1. NbCoNiSi2 (space group I-4m2): PET-OMat-S (machine-learned potential) bulk modulus 193 GPa
2. NbMo5PtIr (space group No. 25): PET-MAD-S 1.6 (machine-learned potential) bulk modulus 198 GPa
3. YZrF6 (space group Fm-3m): GGA-PBEsol bulk modulus 84 GPa
4. Y3PSe2 (space group No. 164): PET-OMat-S (machine-learned potential) bulk modulus 75 GPa